Simulation summary

[RPBE at r2SCAN's lattice] baddeleyite (zirconium(IV) oxide), Si incorporated on the Zr sublattice complexed with an O self-interstitial, charge +1, at a 3-fold site of O, C1 symmetry: O-O bond distance at the defect site = 1.371 angstrom, mean Si–O distance (defect Si to 2 O neighbours) = 1.767 angstrom